Calculated properties

We ran hybrid DFT (HSE06) on Sn3Ge12Si (space group P3m1) and found that its calculated ε(lowest unoccupied) − ε(highest occupied) is 0.070 eV.

We ran hybrid DFT (HSE06) on palladium substituting for silver (PdAg) (6-fold site) in Ca3Ag8 (space group Im-3m, #229) (1-in-32 replacement) and found that its calculated ε(lowest unoccupied) − ε(highest occupied) is 0.000 eV.

When ruthenium substituting for aluminum (RuAl) in delafossite AgAlO2 (space group R-3m, #166) (1-in-7 replacement) is calculated with DFT (PBEsol), the calculated ε(lowest unoccupied) − ε(highest occupied) is 0.000 eV.

When chlorine substituting for oxygen (ClO) (site 1 of 2) in Na5NpO6 (space group C2/m, #12) (1-in-18 replacement) is calculated with hybrid DFT (HSE06), the calculated ε(lowest unoccupied) − ε(highest occupied) is 2.745 eV, the total spin moment m_s of the cell is 1 Bohr magnetons and the largest local magnetic moment (spin contribution) is 1.244 Bohr magnetons.

When tungsten substituting for scandium (WSc) in CsCl-type ScCo (1-in-16 replacement) is calculated with B1WC (remark: doubtful: the moment doesn't fit the electron count, so bands are partly filled on this k-mesh), the calculated ε(lowest unoccupied) − ε(highest occupied) is 0.000 eV, the total spin moment m_s of the cell is 4.5 Bohr magnetons and the largest local magnetic moment (spin contribution) is 1.154 Bohr magnetons.

We ran hybrid DFT (HSE06) on rhodium substituting for copper (RhCu) in stannite Cu2ZnSnSe4 (doped with 25% rhodium) (remark: doubtful: the moment doesn't fit the electron count, so bands are partly filled on this k-mesh) and found that its calculated ε(lowest unoccupied) − ε(highest occupied) is 0.000 eV, its total spin moment m_s of the cell is 2.249 Bohr magnetons and its largest local magnetic moment (spin contribution) is 1.446 Bohr magnetons.

When a neutral indium monovacancy (VIn) in InGa3AlN5 (space group Imm2, #44) (50 atoms/cell) is calculated with HISS, the calculated ε(lowest unoccupied) − ε(highest occupied) is 1.280 eV, the total spin moment m_s of the cell is 3 Bohr magnetons and the largest local magnetic moment (spin contribution) is 0.706 Bohr magnetons.

We ran DFT-LDA on tellurium at a substitutional site (TeGe) (site 2 of 2) in ST12 Ge (doped with 2.08% tellurium) and found that its calculated ε(lowest unoccupied) − ε(highest occupied) is 0.000 eV.

When silicon substituting for gallium (SiGa) (next to 2 As, 1 P and 1 Sb) in Ga6PAs3Sb2 (space group C2, #5) (1-in-24 replacement) is calculated with DFT (PBEsol), the calculated ε(lowest unoccupied) − ε(highest occupied) is 0.000 eV.

When CdHg7S3Te5 (space group P1, #1) is calculated with r2SCAN+SOC, the calculated ε(lowest unoccupied) − ε(highest occupied) is 0.049 eV.

When a neutral lead antisite on the tellurium site (PbTe) (next to 6 Pb) in Pb4SnZnTe6 (space group P1, #1) (36 atoms/cell) is calculated with hybrid DFT (HSE06), the calculated ε(lowest unoccupied) − ε(highest occupied) is 0.000 eV.

We ran DFT (PBEsol) on chlorine substituting for selenium (ClSe) (site 1 of 3) in Cd3Hg2Se5 (space group Imm2, #44) (doped with 10% chlorine) and found that its calculated ε(lowest unoccupied) − ε(highest occupied) is 0.000 eV.

We ran DFT-LDA on B substituting for Si (site 3 of 9) in Sn7Si9 (space group Cm) (1 in 27) and found that its calculated ε(lowest unoccupied) − ε(highest occupied) is 0.000 eV.

We ran DFT (r2SCAN) on mercury substituting for copper (HgCu) (site 1 of 2) in enargite-type Cu3PSe4 (doped with 8.33% mercury) and found that its calculated ε(lowest unoccupied) − ε(highest occupied) is 0.000 eV.

When neutral hydrogen in an interstitial position (H_i) in TiSn4Se10 (space group P-3m1, #164) (45 atoms/cell) is calculated with rVV10, the calculated ε(lowest unoccupied) − ε(highest occupied) is 0.000 eV.

When CuGa2AsS2 (space group I-4m2, #119) is calculated with hybrid DFT (HSE06), the calculated ε(lowest unoccupied) − ε(highest occupied) is 1.195 eV.